According to rev-vdW-DF2, CTe3O (Cm) has an average O-site bond length (2 nearest neighbors) of 2.110 Å.